First-principles data

m-HfO2, C at the O position, O site in a shell of 4 Hf, mean radius 2.20 Å, charge states +1 and 0 with net moments of 1 μB and 0 μB respectively, the +1 state being metastable by HISS (remark: one charge is never the lowest (negative U); such values missed their lab check) -> vertical PL energy, conduction band electron captured by the defect at q = +1 1.83 eV, vertical defect-to-conduction-band transition energy, initial charge 0 4.40 eV